Simulation summary

r2SCAN+D3(BJ) gives BaCdF4 (space group Cmcm) an electron band mass of 0.55 mₑ. r2SCAN meta-GGA gives Mg2Zn2OTe3 (space group Cm) an electron band mass of 0.14 mₑ. GGA-PBEsol predicts that Cd2SnS4 (space group I-42m) has an electron band mass of 0.21 mₑ. GGA-PBEsol gives ordered AgGaSe0.5Te1.5 (space group C2) (remark: doubtful: the gap is so narrow that the bands may be inverted) an electron band mass of 0.04 mₑ. GLLB-SC gives ScTlGeF6 (space group P312) (remark: doubtful) an electron band mass of 2.45 mₑ. TASK gives Li4AgBr5 (space group R3m) an electron band mass of 0.71 mₑ. r2SCAN+rVV10 predicts that Mo2O2Br7Cl (space group P1) has an electron band mass of 0.90 mₑ. GGA-PBEsol predicts that Li2CuPS4 (space group I-4) has an electron band mass of 1.24 mₑ. rVV10 gives Pb2SeBr2 (space group R-3m) an electron band mass of 0.25 mₑ. r2SCAN+D3(BJ)-ATM predicts that BaSr2CaSe2S2 (space group P2/m) (remark: doubtful) has an electron band mass of 0.41 mₑ. r2SCAN+rVV10 gives B5N2P2As (space group I-4m2) an electron band mass of 0.28 mₑ. GGA-PBEsol predicts that ordered ZnSe0.125Te0.875 (space group P3m1) has an electron band mass of 0.12 mₑ. r2SCAN+rVV10 gives TiSn2S6 (space group C2/m) (remark: doubtful) an electron band mass of 0.98 mₑ. GGA-PBEsol gives half-Heusler YNiBi (at 8 GPa) (remark: doubtful: the gap is so narrow that the bands may be inverted) an electron band mass of 0.67 mₑ. DFT-LDA gives Ba3Br2Cl4 (space group Amm2) an electron band mass of 0.58 mₑ. DFT-LDA predicts that CaMgTe2 (space group R-3m) has an electron band mass of 0.35 mₑ. optB88-vdW gives BaSeSO6 (space group R3) an electron band mass of 1.62 mₑ. HSE06 hybrid DFT gives Ca2GeS3 (space group P-3m1) an electron band mass of 0.34 mₑ. HSE06 hybrid DFT gives BaHfP2O8 (space group P-3m1) an electron band mass of 0.72 mₑ. r2SCAN meta-GGA predicts that Ba4Sr2Te3S3 (space group Cm) (remark: doubtful) has an electron band mass of 0.41 mₑ. HSE06 hybrid DFT predicts that LaYV2O8 (space group I-4m2) has an electron band mass of 1.09 mₑ. DFT-LDA predicts that YGa4BN6 (space group P3m1) has an electron band mass of 0.23 mₑ. r2SCAN meta-GGA predicts that Ba3Ga2O6 (space group I4/mmm) has an electron band mass of 0.39 mₑ. r2SCAN meta-GGA gives AgNaCdSiS4 (space group I-4) an electron band mass of 0.26 mₑ. r2SCAN meta-GGA predicts that Al3BAs2P2 (space group Fmm2) has an electron band mass of 0.34 mₑ. GGA-PBEsol gives K3AgBr3I (space group Cm) an electron band mass of 0.36 mₑ. PBEsol+D3(BJ) predicts that K3Ag3P2 (space group R-3m) has an electron band mass of 0.22 mₑ. GGA-PBEsol predicts that KInMo2O8 (space group P-3m1) (remark: doubtful) has an electron band mass of 2.75 mₑ. AM05 predicts that Ba6Bi3IBr2 (space group C2/m) (remark: doubtful) has an electron band mass of 0.41 mₑ. GGA-PBEsol gives YAlWO6 (space group P312) an electron band mass of 1.11 mₑ. TASK gives ordered MgSe0.8Te0.2 (space group R3m) an electron band mass of 0.26 mₑ. MS1 gives ordered ZnSe0.4Te0.6 (space group R3m) an electron band mass of 0.11 mₑ.